{"compound": "RbLi2PSe4", "space_group": "No. 121", "method": "vdW-DF-C09", "atomic volume [Å3/atom]": 25.4}
{"compound": "Au2BaP4", "space_group": "No. 70", "system": "(010) biaxial strain, ε = -1%", "method": "evGW0@r2SCAN", "calculated minimum vertical band gap [eV]": 1.254}
{"compound": "SrSbNO2", "space_group": "No. 46", "method": "HSE06 hybrid DFT", "atomic volume [Å3/atom]": 13.0}
{"compound": "VLuS4", "space_group": "No. 15", "method": "DFT (PBEsol)", "θD^el [K]": 318.9}